Simulation summary

Crystal  Symmetry  Theory  Remark  Energy relative to the P-1 order [meV/atom]
SnSiGe2O8  C2/c  DFT (LDA)  doubtful: it includes the strain energy of another functional's geometry  0.147